Within SOGGA, Ag5Si (No. 38) (+1% uniaxial strain along [100]) is found to have a N(E) within ~0.2 eV of EF of 0.316 states/eV per atom. Within HSE06, silver aluminium diselenide (AgAlSe2) (No. 115) (+1.5% biaxial strain in the (001) plane) is found to have a cell parameter a of 4.005 angstrom, a cell parameter along the c axis of 6.242 angstrom, a crystal density of 4.856 g/cm³, an average nearest-neighbor distance of 2.484 angstrom, a min. Al–1NN distance of 2.425 angstrom and a maximum first-shell Al–neighbour separation r_max of 2.425 angstrom. In the lab, unstrained AgAlSe2 (chalcopyrite, I-42d) shows a density of 5.07 g/cm³ (X-ray).